DFT results

Compound; System; Method; Bader charge of Ge (ground state) [e]; Change in the Bader charge of Ge (from the perfect crystal) [e]
alpha-Ge; nearest-neighbor Bi(Ge)–Sn(Ge) pair, at the measured lattice, charge +1, atom: Ge with 3 Ge at 2.43 to 2.44 Å and 1 Bi at 2.67 Å, 2.7 Å from the defect; DFT-r2SCAN; -0.01; -0.01